Calculated properties

We ran DFT (PBE) on MnFeCo (I4mm) (+3.38% shear strain between [100] and [001]) (remark: doubtful) and found that its mean distance to the nearest neighbour is 2.449 Å, its shortest distance from Fe to its first shell of neighbours is 2.464 Å and its longest distance from Fe to its first shell of neighbours is 2.546 Å.
When Fe3IrPtNi (P4mm) (on the lattice of Fe3CoPtNi) is calculated with DFT (PBEsol), the mean distance to the nearest neighbour is 2.436 Å and the mean distance from the Ir site to its 14 nearest neighbours is 2.684 Å.
We ran DFT (PBE) on CdCu₅O₆ (P3m1) (with the lattice vectors of MgCu₅O₆) and found that its mean distance to the nearest neighbour is 1.943 Å and its mean distance from the Cd site to its 4 nearest neighbours is 2.156 Å.
When Sc2TeSe (P3m1) (-2.25% uniaxial strain along [1-100], other dimensions held) is calculated with PBE+D3(BJ), the mean distance to the nearest neighbour is 2.744 Å, the shortest distance from Te to its first shell of neighbours is 2.782 Å and the longest distance from Te to its first shell of neighbours is 2.906 Å.